Q: What does r2SCAN give for lithium and phosphorus co-doped AlN, rocksalt phase, at 8.33% and 8.33% of the cation sites, respectively (fully relaxed, single Al₄₀Li₄P₄N₄₈ SQS) (remark: the same calculation in r2SCAN+rVV10 missed its lab check)?
A: The energy relative to the wurtzite phase is 263.1 meV per formula unit.

Q: What does LDA give for Mn-doped layered hexagonal ZnO (16.7% of cation sites, layers held flat) (fully relaxed, single Zn₄₀Mn₈O₄₈ SQS) (remark: not checked against measurements; a structure has almost no gap, so the k-mesh may be too coarse; sensitive to the k-mesh or electronic state)?
A: The energy relative to the wurtzite phase is 106.7 meV per formula unit.

Task: estimate the PBEsol result for zinc blende Zn0.67Mg0.33O with S on 4.17% of the anion sites (stress-free, one quasi-random Zn32Mg16O46S2 cell) (remark: not checked against measurements).
Answer: energy relative to the wurtzite phase 21.7 meV per formula unit

Q: What does HSE06 on r2SCAN+rVV10 geometries give for GaN with dual cation substitution by Be (16.7%) and Si (16.7%) in the layered-hexagonal (h-BN-type) phase, layers held planar (fully relaxed, single Ga₃₂Be₈Si₈N₄₈ SQS) (remark: not checked against measurements)?
A: The energy relative to the wurtzite phase is 485.1 meV per formula unit.